First-principles data

Compound	Symmetry	Theory	Result
Rb4LiPa3Te8	R-3m	r2SCAN+rVV10	sizes of spin moments (with spin-orbit coupling, Pa) 1.12 μB; net spin moment (with spin-orbit coupling) 3.75 μB per formula unit
AmNaCs2Br6	Fm-3m, #225	r2SCAN+rVV10	sizes of spin moments (with spin-orbit coupling, Am) 5.62 μB; net spin moment (with spin-orbit coupling) 5.84 μB per formula unit
GdNa3I2Br4	C2, #5	r2SCAN+rVV10	sizes of spin moments (with spin-orbit coupling, Gd) 6.95 μB; net spin moment (with spin-orbit coupling) 6.98 μB per formula unit
MnMo5W6	P-1, #2	DFT-r2SCAN	sizes of spin moments (with spin-orbit coupling, Mn) 3.26 μB
BiEu3O7	P-1, #2	DFT-r2SCAN	sizes of spin moments (with spin-orbit coupling, Eu) 5.93 μB; net spin moment (with spin-orbit coupling) 17.93 μB per formula unit
Pt6CrNb	P4/mmm, #123	DFT-r2SCAN	sizes of spin moments (with spin-orbit coupling, Cr) 3.43 μB; net spin moment (with spin-orbit coupling) 3.68 μB per formula unit
PuTlTeO6	C2/m, #12	DFT-r2SCAN	sizes of spin moments (with spin-orbit coupling, Pu) 2.51 μB
Pt3Fe	Pmmn, #59	DFT-r2SCAN	sizes of spin moments (with spin-orbit coupling, Fe) 3.48 μB; sizes of spin moments (with spin-orbit coupling, Pt) 0.37 μB; net spin moment (with spin-orbit coupling) 4.43 μB per formula unit
U3CdCs2S8	R3m, #160	r2SCAN+rVV10	sizes of spin moments (with spin-orbit coupling, U) 1.78 μB; net spin moment (with spin-orbit coupling) 5.66 μB per formula unit
Ir3RhBa2Sb4	P-4m2, #115	DFT-r2SCAN	sizes of spin moments (with spin-orbit coupling, Rh) 0.32 μB; net spin moment (with spin-orbit coupling) 0.58 μB per formula unit
Hf3Zr3CrBi2	P-62m	DFT-r2SCAN	sizes of spin moments (with spin-orbit coupling, Cr) 2.53 μB; net spin moment (with spin-orbit coupling) 2.64 μB per formula unit
Hf2FeCo	Fm-3m	DFT-r2SCAN	sizes of spin moments (with spin-orbit coupling, Hf) 0.27 μB; sizes of spin moments (with spin-orbit coupling, Fe) 1.20 μB; sizes of spin moments (with spin-orbit coupling, Co) 1.26 μB; net spin moment (with spin-orbit coupling) 1.18 μB per formula unit
URb2I6	P21/c, #14	r2SCAN+U	sizes of spin moments (with spin-orbit coupling, U) 1.97 μB
MnTh3N6	Cmc21	DFT-r2SCAN	sizes of spin moments (with spin-orbit coupling, Mn) 0.91 μB; net spin moment (with spin-orbit coupling) 1.01 μB per formula unit
PaCeBa2Sb4	P2/m, #10	r2SCAN+rVV10	sizes of spin moments (with spin-orbit coupling, Ce) 0.99 μB
PdMnTi2Sb2	R3m, #160	DFT-r2SCAN	sizes of spin moments (with spin-orbit coupling, Mn) 2.56 μB
MoBaSbO6	P312, #149	r2SCAN+U	sizes of spin moments (with spin-orbit coupling, Mo) 0.56 μB
BiRuO4	Pc	DFT-r2SCAN	sizes of spin moments (with spin-orbit coupling, Ru) 1.18 μB
Pt2Ni5Fe	I4/mmm, #139	DFT-r2SCAN	sizes of spin moments (with spin-orbit coupling, Fe) 3.20 μB; sizes of spin moments (with spin-orbit coupling, Ni) 0.84 μB; sizes of spin moments (with spin-orbit coupling, Pt) 0.22 μB; net spin moment (with spin-orbit coupling) 7.33 μB per formula unit
Cm2O2(CO3)	Cmcm, #63	DFT-r2SCAN	sizes of spin moments (with spin-orbit coupling, Cm) 6.24 μB
VCrI6	C2/c, #15	r2SCAN+U+rVV10	sizes of spin moments (with spin-orbit coupling, Cr) 3.21 μB; sizes of spin moments (with spin-orbit coupling, V) 2.05 μB; net spin moment (with spin-orbit coupling) 5.04 μB per formula unit
TlMn2OsO8	Cmmm	r2SCAN+U	sizes of spin moments (with spin-orbit coupling, Mn) 3.17 μB; sizes of spin moments (with spin-orbit coupling, Os) 0.40 μB
Pu2CsBr6	C2/m, #12	r2SCAN+rVV10	sizes of spin moments (with spin-orbit coupling, Pu) 5.02 μB; net spin moment (with spin-orbit coupling) 10.72 μB per formula unit
Ce2LaI6	P-1, #2	r2SCAN+rVV10	sizes of spin moments (with spin-orbit coupling, La) 0.36 μB; sizes of spin moments (with spin-orbit coupling, Ce) 1.41 μB; net spin moment (with spin-orbit coupling) 2.98 μB per formula unit
LiCa2HgF8	P-1	DFT-r2SCAN	sizes of spin moments (with spin-orbit coupling, Hg) 0.32 μB; net spin moment (with spin-orbit coupling) 0.97 μB per formula unit
TaCrTe4	C2/m, #12	r2SCAN+rVV10	sizes of spin moments (with spin-orbit coupling, Cr) 3.00 μB
AgEuFr2Br6	Fm-3m, #225	r2SCAN+rVV10	sizes of spin moments (with spin-orbit coupling, Eu) 6.33 μB; net spin moment (with spin-orbit coupling) 5.99 μB per formula unit
Pu2NiSrN4	Cmcm, #63	DFT-r2SCAN	sizes of spin moments (with spin-orbit coupling, Ni) 0.93 μB; sizes of spin moments (with spin-orbit coupling, Pu) 3.25 μB; sizes of spin moments (with spin-orbit coupling, N) 0.25 μB; net spin moment (with spin-orbit coupling) 5.70 μB per formula unit
U2PaRb2S6	C2/m, #12	r2SCAN+rVV10	sizes of spin moments (with spin-orbit coupling, Pa) 0.92 μB; sizes of spin moments (with spin-orbit coupling, U) 2.34 μB; net spin moment (with spin-orbit coupling) 6.71 μB per formula unit
PtPu	Cmcm, #63	DFT-r2SCAN	sizes of spin moments (with spin-orbit coupling, Pu) 4.67 μB
V2PuRbO8	C2/m, #12	r2SCAN+U	sizes of spin moments (with spin-orbit coupling, Pu) 2.57 μB; net spin moment (with spin-orbit coupling) 2.85 μB per formula unit
Pt5Rh6Ni	Immm, #71	DFT-r2SCAN	sizes of spin moments (with spin-orbit coupling, Ni) 1.10 μB; sizes of spin moments (with spin-orbit coupling, Rh) 0.39 μB; sizes of spin moments (with spin-orbit coupling, Pt) 0.21 μB; net spin moment (with spin-orbit coupling) 4.29 μB per formula unit